DFT results

crystal	system	functional	remark	quadrupole coupling C_Q of ⁷¹Ga [MHz]
amorphous InGaZnO4	Ga atom (bonded to 4 O; 2.67 Å from the defect) at interstitial H (charge -1; as a hydroxyl; nearest metals Ga at 2.7 Å, In at 2.8 Å, In at 2.8 Å, Zn at 2.9 Å and In at 2.9 Å)	LAK on r2SCAN geometries	such values missed their lab check; a learned potential made the glass; it may ionize in a larger cell; metals trap two of the electrons, and in HSE06 such forms are almost never as stable as charge +1	18.6